crystal	space group	system	theory	remark	result
hexagonal BaAs₂O₆	P6₃/mcm	(101̄2) slab	r2SCAN	-	surface energy per unit area 0.62 J/m²
tetragonal TiTaVO₆	P4̄2₁m	-	r2SCAN	without LO-TO splitting	highest optical phonon frequency at Γ 833 cm⁻¹